Computed values

Pb2CdMgP4 (I-4) by r²SCAN+rVV10 => formation energy -0.1 eV/atom
SnNiAg (P4/nmm) by LDA (remark: doubtful: it includes the strain energy of another functional's geometry) => formation energy 0.0 eV/atom